crystal; symmetry; case; method; result; measured
eta2-CuAl; #12; -; DFT (r2SCAN); "thermal expansion at 300 K (a) 12.9 ppm/K; thermal expansion at 300 K (b) 13.0 ppm/K; thermal expansion at 300 K (c) 12.7 ppm/K"; linear thermal expansion coefficient = 11.9 10⁻⁶/K
In1 O3 Sc1; #62; holes in the valence band; HSE06 with spin–orbit coupling; "highest power factor over relaxation time (300 K) 7.2 ×10¹⁰ W/(m K² s); highest power factor over relaxation time (600 K) 19 ×10¹⁰ W/(m K² s); highest power factor over relaxation time (900 K) 31 ×10¹⁰ W/(m K² s)"; -
P1 Ru1 Ti1; #189; -; DFT (r2SCAN); "vibrational free energy (50 K) 43 meV/atom; vibrational free energy (100 K) 41 meV/atom; vibrational free energy (200 K) 28 meV/atom; vibrational free energy (298 K) 5 meV/atom; vibrational free energy (600 K) -105 meV/atom; vibrational free energy (1000 K) -310 meV/atom"; -
Se2 Te1; #166; -; HSE06 with spin–orbit coupling; "undoped Seebeck coefficient (a, 300 K) -309 μV/K; undoped Seebeck coefficient (a, 600 K) -151 μV/K; undoped Seebeck coefficient (a, 900 K) -102 μV/K; undoped Seebeck coefficient (c, 300 K) 34 μV/K; undoped Seebeck coefficient (c, 600 K) 114 μV/K; undoped Seebeck coefficient (c, 900 K) 156 μV/K"; -